Calculated properties

Ac2HgOsO8 (C2/m)
functional: r2SCAN
distance between the nearest osmium and oxygen atoms: 1.84 Å
distance between the nearest mercury and oxygen atoms: 1.97 Å
distance between the nearest actinium and oxygen atoms: 2.43 Å

AgNb4O9(AsO4) (Cmcm)
functional: r2SCAN
distance between the nearest arsenic and oxygen atoms: 1.69 Å
distance between the nearest niobium and oxygen atoms: 1.81 Å
distance between the nearest silver and oxygen atoms: 2.23 Å

Sr2AgO2Cl (R-3m)
functional: r2SCAN
distance between the nearest silver and oxygen atoms: 2.04 Å
distance between the nearest strontium and oxygen atoms: 2.40 Å
distance between the nearest strontium and chlorine atoms: 3.14 Å

FeAl3 (Cmcm)
functional: r2SCAN
distance between the nearest iron and aluminum atoms: 2.45 Å

K4Ac3BiO8 (R-3m)
functional: r2SCAN
distance between the nearest bismuth and oxygen atoms: 2.48 Å
distance between the nearest actinium and oxygen atoms: 2.51 Å
distance between the nearest potassium and oxygen atoms: 2.86 Å

Mo2MnO8 (P-1)
functional: r2SCAN+U+rVV10
distance between the nearest molybdenum and oxygen atoms: 1.67 Å
distance between the nearest manganese and oxygen atoms: 1.88 Å

Rh4NbHf5 (P4/mmm)
functional: r2SCAN
distance between the nearest hafnium and rhodium atoms: 2.77 Å
distance between the nearest hafnium and niobium atoms: 2.92 Å

Fr2VCl5 (P4/mmm)
functional: r2SCAN+U+rVV10
distance between the nearest vanadium and chlorine atoms: 2.37 Å
distance between the nearest francium and chlorine atoms: 3.61 Å